{"formula": "CN₂Nb₃V", "sg": "Immm", "xc": "DFT-PBEsol", "phonon-limited resistivity at 300 K [μΩ cm]": 36.3}
{"formula": "MoPd₂", "sg": "R-3m", "xc": "DFT-PBEsol", "phonon-limited resistivity at 300 K [μΩ cm]": 16.9}
{"formula": "CHfTeZr", "sg": "P6₃mc", "xc": "DFT-PBEsol", "phonon-limited resistivity at 300 K [μΩ cm]": 14.2}
{"formula": "Cu₂Ru", "sg": "Cmcm", "xc": "DFT-PBEsol", "phonon-limited resistivity at 300 K [μΩ cm]": 22.6}
{"formula": "Zr6ZnAg", "sg": "Pm-3", "xc": "DFT-r2SCAN", "phonon-limited resistivity at 300 K [μΩ cm]": 72.6}
{"formula": "ScZn₃", "sg": "P6₃/mmc", "xc": "DFT-r2SCAN", "phonon-limited resistivity at 300 K [μΩ cm]": 22.1}
{"formula": "AgW₇", "sg": "C2/m", "xc": "DFT-r2SCAN", "phonon-limited resistivity at 300 K [μΩ cm]": 18.5}
{"formula": "MgNi₄Zr", "sg": "F-43m", "xc": "DFT-r2SCAN", "phonon-limited resistivity at 300 K [μΩ cm]": 23.2}
{"formula": "ZrNiSi", "sg": "Imma", "xc": "DFT-r2SCAN", "phonon-limited resistivity at 300 K [μΩ cm]": 48.2}
{"formula": "Ca4MgAg", "sg": "P4/mmm", "xc": "DFT-r2SCAN", "phonon-limited resistivity at 300 K [μΩ cm]": 13.8}
{"formula": "BaGa₂MgZn₂", "sg": "P-3m1", "xc": "DFT-PBEsol", "phonon-limited resistivity at 300 K [μΩ cm]": 29.1}
{"formula": "Ag₅AuCu₂", "sg": "I4/mmm", "xc": "DFT-PBEsol", "phonon-limited resistivity at 300 K [μΩ cm]": 3.0}
{"formula": "C₂GeHf₄S", "sg": "P-6m2", "xc": "DFT-r2SCAN", "phonon-limited resistivity at 300 K [μΩ cm]": 41.6}
{"formula": "PtZn2Al", "sg": "P63/mmc", "xc": "DFT-PBEsol", "phonon-limited resistivity at 300 K [μΩ cm]": 9.4}
{"formula": "CaRuZn", "sg": "Imma", "xc": "DFT-PBEsol", "phonon-limited resistivity at 300 K [μΩ cm]": 28.0}
{"formula": "NiPtW", "sg": "I4mm", "xc": "DFT-PBEsol", "phonon-limited resistivity at 300 K [μΩ cm]": 14.9}
{"formula": "WRu2Cu", "sg": "Ama2", "xc": "DFT-r2SCAN", "phonon-limited resistivity at 300 K [μΩ cm]": 33.3}
{"formula": "N₃NbVZr", "sg": "P-3m1", "xc": "DFT-r2SCAN", "phonon-limited resistivity at 300 K [μΩ cm]": 52.6}
{"formula": "Ge₂MoSi₂Zr", "sg": "C2/m", "xc": "DFT-PBEsol", "phonon-limited resistivity at 300 K [μΩ cm]": 19.3}
{"formula": "MgScNi", "sg": "Cmcm", "xc": "DFT-PBEsol", "phonon-limited resistivity at 300 K [μΩ cm]": 24.1}
{"formula": "HfIrSi₂", "sg": "Pmn2₁", "xc": "DFT-r2SCAN", "phonon-limited resistivity at 300 K [μΩ cm]": 83.4}
{"formula": "BaPdSn₃", "sg": "I4mm", "xc": "DFT-r2SCAN", "phonon-limited resistivity at 300 K [μΩ cm]": 20.0}
{"formula": "PtSiZn₂", "sg": "P6₃/mmc", "xc": "DFT-PBEsol", "phonon-limited resistivity at 300 K [μΩ cm]": 20.3}
{"formula": "AuMoTi₂", "sg": "P4/mmm", "xc": "DFT-r2SCAN", "phonon-limited resistivity at 300 K [μΩ cm]": 29.8}
{"formula": "GaHf₂N", "sg": "R3m", "case": "pressure: 10 GPa", "xc": "DFT-PBEsol", "phonon-limited resistivity at 300 K [μΩ cm]": 19.3}
{"formula": "NbNiTi", "sg": "Fmmm", "xc": "DFT-PBEsol", "phonon-limited resistivity at 300 K [μΩ cm]": 70.1}
{"formula": "Ag₂AuZn", "sg": "P4/mmm", "case": "with the lattice vectors of AuCu₂Zn", "xc": "DFT-PBEsol", "phonon-limited resistivity at 300 K [μΩ cm]": 3.3}
{"formula": "Mg3PtAl3Si2", "sg": "P-62m", "xc": "DFT-PBEsol", "phonon-limited resistivity at 300 K [μΩ cm]": 11.4}
{"formula": "AlLaNi₄", "sg": "Cmmm", "xc": "DFT-r2SCAN", "phonon-limited resistivity at 300 K [μΩ cm]": 19.3}
{"formula": "Al₂N₂Ti₃V", "sg": "P3m1", "xc": "DFT-r2SCAN", "phonon-limited resistivity at 300 K [μΩ cm]": 32.6}
{"formula": "AgTaNbMo3", "sg": "Cmm2", "xc": "DFT-PBEsol", "phonon-limited resistivity at 300 K [μΩ cm]": 20.8}
{"formula": "CuO", "sg": "P4₂/mmc", "case": "uniaxial ε_[001] = +2.4%, ε⊥ = 0", "xc": "DFT-r2SCAN", "phonon-limited resistivity at 300 K [μΩ cm]": 34.5}